DFT results

* isolated Mn adatom on monolayer WSe₂ under 3% biaxial tensile strain: r2SCAN+rVV10 (remark: may depend on the cell and k-mesh) nearest-neighbor Se distance at the lowest-energy site 2.64 Å, perpendicular height over the clean surface's highest atom, in the most favorable site 1.69 Å, net Bader charge at the lowest-energy adsorption site 0.69 e, magnitude of the adatom's Hirshfeld magnetic moment (spin only) at the lowest-energy site 5.37 μ_B